Calculated properties

Task: estimate the DFT-PBEsol result for the band of the antisymmetric Hf-Cl stretch of Cl bonded to Hf (one mode per cell) at the reacting site after the step Zn-O-H* + HfCl4 → Zn-O-HfCl3* + HCl (earlier: ZnMe2 binds at O-H and loses Me as CH4, then H2O replaces the grafted group's Me with OH, releasing CH4) on α-cristobalite SiO2(101) surface with 4.9 single silanol groups per nm² (1.6 nm² cell) (remark: the product may have lower forms).
Answer: mean length of the stretching bonds 2.318 Å